Simulation summary

compound  case  theory  distance between Mn and its nearest neighbor C in the +1 charge state [angstrom]  off-centre displacement of the Mn atom at charge +1 [angstrom]  distance between Mn and its nearest neighbor C in the 0 charge state [angstrom]  off-centre displacement of the Mn atom at charge 0 [angstrom]  distance between Mn and its nearest neighbor C in the -1 charge state [angstrom]  off-centre displacement of the Mn atom at charge -1 [angstrom]
3C-SiC  Mn substituting for Si  hybrid DFT (HSE06)  1.91  0.01  1.96  0.01  2.00  0.00